Crystal & Symmetry & System & Theory & Step in an electron's potential energy across the fault (going towards the cation face) [eV] \\
\hline
carborundum & P6$_3$mc & (0001) 1SSF(3,1), 4H polytype, Zhdanov notation read towards the Si face, 3% compressive strain normal to the plane, including the work against that constant stress & HSE06 on r2SCAN geometries & -0.008 \\
AlN & P63mc & extrinsic stacking fault on (0001) & PBEsol on r2SCAN geometries & -0.820 \\